PBEsol on rescaled r2SCAN geometries gives cleavage through a sheet of Re on Mo sites in the (100) plane of Mo (Im-3m) (Γ_Re = 2.52 nm⁻² (1 per 4 primitive 2D cells), cell charge q = 0, cleaved between atomic planes spaced by 1.58 Å) (remark: the same calculation in r2SCAN missed its lab check; may be of another magnetic state) a change in relaxed cleavage energy per rhenium atom (energy of segregation from the crystal to the cleaved surface, negative means embrittlement) of 0.08 eV and a relative change in relaxed work of separation with respect to the pure crystal of 0.4 %.